Crystal & Symmetry & Theory & Remark & Maximum on-site magnetic moment [μB] & μ0M [T] & Modulus of the electron spin polarization P(EF) [%] & FM stabilisation energy against the most favourable competing order [meV per magnetic atom] \\
\hline
NaSr7Ir4Nb4O24 & R3 & r2SCAN meta-GGA & the magnetic order is undecided & 0.12 & 0.02 & 62 & 3 \\